{"compound": "aqueous-phase silicon–nitrogen bond hydrolysis assisted by H3PO4 in silicon nitride modeled as the Si(NHSiH3)2F-NHSiH3 cluster", "system": "3 additional explicit water molecules, 1 M etchant, associative mechanism", "method": "LC-ωPBE-D3(BJ)/SMD//B3LYP-D4", "remark": "this method missed its lab check", "Gibbs energy of the seventh transition state relative to the separated reactants (Si-N breaks, 25 °C) [kJ/mol]": 38.3}